According to TPSS, SrMgPt2Ga4 in Amm2 (remark: doubtful: it includes the strain energy of another functional's geometry) has a ΔH_f of -0.61 eV per atom.
According to PET-OMat-S (machine-learned potential), CsLi2AsBr6 in R-3 has a ΔH_f of -1.31 eV per atom.
According to PBEsol, LaHfAs2 in R-3m has a ΔH_f of -1.29 eV per atom.
At the LDA level, Al3Se2S2 in C2/m (remark: doubtful: it includes the strain energy of another functional's geometry) shows a ΔH_f of -0.91 eV per atom.
At the BLYP level, K2PdS3 in C2/m (remark: doubtful: it includes the strain energy of another functional's geometry) shows a ΔH_f of -0.70 eV per atom.
At the SCAN+rVV10 level, Al2BPAs2 in P3m1 shows a ΔH_f of -0.20 eV per atom.
According to r2SCAN, AgCuFe2O4 in P-6m2 (remark: doubtful: it relaxed to a cell whose proportions differ from the given one's by over 8%) has a ΔH_f of -1.16 eV per atom.
At the HSE06 level, Pt5AgSi in P4/mmm shows a ΔH_f of -0.37 eV per atom.
At the HSE06 level, TaW2S2Se4 in P3m1 (remark: doubtful: it includes the strain energy of another functional's geometry) shows a ΔH_f of -0.56 eV per atom.
At the vdW-DF2 level, PbZnSnS3 in P3m1 (remark: doubtful: it relaxed to a cell whose proportions differ from the given one's by over 8%) shows a ΔH_f of -0.65 eV per atom.
According to r2SCAN, SrAl2Po4 in I422 has a ΔH_f of -0.74 eV per atom.
At the SCAN+rVV10 level, TaSeS in P2/m (remark: doubtful: it includes the strain energy of another functional's geometry) shows a ΔH_f of -0.98 eV per atom.